## gaseous [MoI4]2
r2SCAN-D4//PBE0-D3(BJ) results
remark: a ground state's spin is unsure
energy of the broken-symmetry singlet relative to the quintet: 1.5 kJ/mol

## regular Al-O bond near the interface of Al2O3 on Ga-terminated GaAs(001), 1.2 Å into the amorphous Al2O3 from interface 1, the upper cation-terminated (001) face of GaAs against Al2O3, total charge 0, reaction: Al-O + H2 → Al-H + H-O
r²SCAN results
remark: one path at one site in one model; not checked against measurements
energy of the initial state relative to the neutral site alone and H2 in the gas: 0.59 eV
energy of the transition state relative to the neutral site alone and H2 in the gas: 1.36 eV
energy of the final state relative to the neutral site alone and H2 in the gas: 1.12 eV